## unimolecular decomposition AuBr₂⁻ → Br + AuBr⁻ in vacuum
ωB97M-V//ωB97X-D3(BJ) results
remark: not checked against measurements
energy change on dissociation at 0 K: 4.34 eV

## gas-phase dissociation MgEt(OH)⁻ → MgEt⁻ + OH
ωB97M-V//ωB97X-D3(BJ) results
remark: not checked against measurements
energy change on dissociation at 0 K: 3.96 eV

## the gas-phase dissociation HfCl(OMe)3⁺ → Hf(OMe)3⁺ + Cl
ωB97M-V//ωB97X-D3(BJ) results
remark: not checked against measurements
energy change on dissociation at 0 K: 1.81 eV

## the gas-phase dissociation Sb(CF3)2⁻ → Sb(CF3)⁻ + CF3
ωB97M-V//ωB97X-D3(BJ) results
remark: not checked against measurements
energy change on dissociation at 0 K: 2.85 eV

## unimolecular decomposition TiH₂Cl⁻ → H + TiHCl⁻ in vacuum
ωB97M-V//ωB97X-D3(BJ) results
remark: not checked against measurements; a ground state's spin is unsure
energy change on dissociation at 0 K: 3.19 eV

## the gas-phase dissociation RuCl(CO)3⁺ → Ru(CO)3 + Cl⁺
ωB97M-V//ωB97X-D3(BJ) results
remark: not checked against measurements
energy change on dissociation at 0 K: 8.59 eV

## gas-phase dissociation IrCp(PF3)⁺ → Ir(PF3) + Cp⁺
ωB97M-V//ωB97X-D3(BJ) results
remark: not checked against measurements
energy change on dissociation at 0 K: 4.69 eV

## gas-phase dissociation BuPO3H2⁺ (rearranged) → CH3CHCH2CH2P(O)(OH)2⁺ (rearranged) + H, parent molecule: butylphosphonic acid
ωB97M-V//ωB97X-D3(BJ) results
remark: not checked against measurements
energy change on dissociation at 0 K: 1.15 eV